DFT results

According to HSE06 ΔSCF on r2SCAN geometries, a Ga atom (with a share of the trapped electrons; neighbours O at 1.85, 1.86 and 1.93 Å; nearest metal Ga at 2.37 Å; 2.02 Å from the defect) at an O vacancy (charge 0; the missing O was bonded to 2 Ga and 1 Zn; nearest metals Ga at 1.0 Å, Ga at 2.0 Å, Zn at 2.4 Å, Zn at 3.1 Å and Zn at 3.6 Å) in amorphous indium gallium zinc oxide with an atomic ratio of In:Ga:Zn = 1:3:6 (remark: not checked against measurements; a learned potential made the glass) has a core-level Ga 2p binding-energy shift (relative to its element's mean in the defect-free film) of -0.63 eV. At the r2SCAN on r2SCAN+rVV10 geometries level, an N atom (in C6H18N3Zr; bonded to 2 C and Zr; one of 3 alike) of the adsorbed product of the step N-H* + Zr(NMe2)4 → N-Zr(NMe2)3* + HNMe2 on α-cristobalite SiO₂(101) surface with 4.9 NH₂ groups per nm² (coverage 0.61 per nm²) (remark: one of several forms of this termination; the surface is metastable, as it has a lower form; the product may have lower forms) shows a Bader charge of N (ground state) of -1.30 e, a Bader charge of N (with the core hole, counting its charge) of -1.21 e, an adsorbate's gain of Bader electrons with the core hole (which overstates the charge transfer) of 0.14 and a range of the initial-state N 1s shifts over the like atoms (highest less lowest) of 0.38 eV.